BaSrCa2Bi2O (I4mm) by BLYP -> me* 0.20 m_0
BaSiF6 (Fm-3m) by N12 -> me* 0.64 m_0